AuPt2Ba3As3 (space group R32, #155) / OFR2 (remark: doubtful) / ΔE_mix vs. P-6m2 BaAuAs and P-6m2 BaPtAs: -6.079 meV atom⁻¹